α-quartz SiO₂ (P3₂21, #154), lithium in an interstitial position neighboring a magnesium atom occupying a silicon lattice site, net spin 1 μB at charge 0 and 0 μB at charge -1
functional: DFT (r2SCAN)
mass-weighted displacement ΔQ between the charge states (0/-1): 1.75 amu^½ Å
largest displacement of an atom between the charge states (0/-1): 0.18 Å

wurtzite GaN (P63mc), Ca on Ga's site next to Mn on Ga's site, net spin 4 μB at charge -1 and 5 μB at charge -2
functional: DFT (r2SCAN)
remark: the pair isn't bound at some charges
mass-weighted displacement ΔQ between the charge states (-1/-2): 1.49 amu^½ Å
largest displacement of an atom between the charge states (-1/-2): 0.19 Å

beta-Si₃N₄ (P6₃/m, #176), silicon-on-nitrogen antisite neighboring an aluminum atom occupying a silicon lattice site, on the N site with 3 Si neighbours at a mean 1.74 Å, net spin 0 μB at charge 0 and 1 μB at charge -1, in a metastable form at charge 0
functional: DD-r2SCAN
remark: one charge is never the lowest (negative U); the pair isn't bound at some charges
mass-weighted displacement ΔQ between the charge states (0/-1): 2.46 amu^½ Å
largest displacement of an atom between the charge states (0/-1): 0.27 Å

o-HfO₂ (Pca2₁, #29), carbon atom occupying an oxygen lattice site, on the O site with 4 Hf neighbours at a mean 2.18 Å, net spin 0 μB at charge +2 and 1 μB at charge +1, in a metastable form at charge +1
functional: hybrid DFT (HSE06)
remark: it has rearranged away from the named sites
mass-weighted displacement ΔQ between the charge states (+2/+1): 3.46 amu^½ Å
largest displacement of an atom between the charge states (+2/+1): 0.16 Å